Simulation summary

crystal	symmetry	case	functional	specific surface energy [J/m2]
Sc2TeS2	Immm	(011) surface	r2SCAN+rVV10	0.5
Th2Tc2CoNiSi4(001) surface	Ibam	-	r²SCAN	1.6